Task: estimate the Boltzmann equation in PET-OMat, on a structure that the potential relaxed and DFT didn't, with Cu's mass set to 197 result for CuVO$_2$ (R$\bar{3}$m, #166) (temperature: 300, mass of: Cu, mass: 197.0).
Answer: orientationally averaged κ$_{ph}$ at T = 300 K from the BTE with a machine-learned force field and an artificial mass for one element 16.63 W m⁻¹ K⁻¹, κ$_L$ along the highest-κ$_L$ direction with one element's mass modified (BTE, MLIP, 300 K) 20.42 W m⁻¹ K⁻¹, lattice thermal conductivity along the least conductive direction at 300 K (BTE, machine-learned potential, atomic mass of one element changed) 14.73 W m⁻¹ K⁻¹, κ$_L$,max/κ$_L$,min at 300 K with the mass of one element altered (MLIP, BTE) 1.39, average isotopically pure lattice thermal conductivity at 300 K (BTE, machine-learning potential, atomic mass of one element changed) 17.02 W m⁻¹ K⁻¹ and average phonon linewidth-to-frequency ratio at 300 K from the Boltzmann transport equation using a machine-learned potential with the mass of one element altered 5.55 %